r²SCAN run on LiRuF6 in R-3 finished: formation energy per atom = -2.3 eV per atom
r²SCAN run on beta′-lithium nickel phosphate finished: volumetric mass density = 4.01 g/cm³, cohesive energy of the solid = 5.17 eV per atom